Compound, Space group, Method, Bulk modulus [GPa]
TaHf7N4, "P3m1, no. 156", MACE-MPA-0 (machine-learned potential), 203
Sc4IrCu2Zn, "R-3m, no. 166", PET-OMAD-S (machine-learned potential), 102
Sr2CuH6, P-3m1, SevenNet-0 (machine-learned potential), 50
TiNb4Mo5, "P4/mmm, no. 123", PET-OMat-S (machine-learned potential), 199
YNbIr2Sb2, "Pmn21, no. 31", PET-MAD-S 1.6 (machine-learned potential), 126
Mg4Ta2Ni3Pd3, "P4/mmm, no. 123", PET-OMat-S (machine-learned potential), 110
RuAl2, "Pnma, no. 62", HSE06, 180
TiPdSi, "Pnma, no. 62", r2SCAN, 178